Computed values

[DFT (r2SCAN)] Ti2LaSrO6 [I-42m]: length of lattice vector a = 5.520 angstrom, unit-cell edge length c = 7.905 angstrom, mass density = 5.767 g/cm3, mean nearest-neighbor separation = 2.095 angstrom